Computed values

monoclinic TaNb3V (space group Cm) was studied in PET-MAD-S 1.6 (machine-learned potential), where its E_f equals 0.02 eV atom⁻¹.